Compound, Case, Theory, Remark, Result
polar o-phase (Pca21) HfO2 (101) film with 8 layers of metal ions and vacuum on both sides, "biaxially strained by +1.5%, positive and negative faces capped with OH⁻ and H⁺ respectively, 1 of each per 37 Å² cell, polar axis [001]", r2SCAN+rVV10, not checked against measurements, "polar displacement at the film centre normalised to bulk, projected on the bulk polarisation direction 102 %; magnitude of the in-plane cation off-centering relative to the anions at the slab center 0.189 angstrom; mid-slab polar offset of cations from anions in the direction of the positive surface 0.210 angstrom"
polar o-phase (Pca21) Hf0.5Zr0.5O2 (110) film with 8 layers of metal ions and vacuum on both sides, "polarization along the c axis, alternating Hf/Zr layers, coverage of 2 H2O per 37 Å² on each surface", r2SCAN+rVV10, not checked against measurements, "polar displacement at the film centre normalised to bulk, projected on the bulk polarisation direction 93 %; magnitude of the in-plane cation off-centering relative to the anions at the slab center 0.269 angstrom; out-of-plane polar displacement of cations relative to anions at the film centre (magnitude) 0.000 angstrom"
polar o-phase (Pca21) ZrO2 (011) film with 8 layers of metal ions and vacuum on both sides, "polar axis: c, cell area: 38 Å², positive face: N replaces O, negative face: H⁺ added, 1 of each per cell", r2SCAN+rVV10, not checked against measurements, "polar displacement at the film centre normalised to bulk, projected on the bulk polarisation direction 102 %; magnitude of the in-plane cation off-centering relative to the anions at the slab center 0.209 angstrom; mid-slab polar offset of cations from anions in the direction of the positive surface 0.209 angstrom"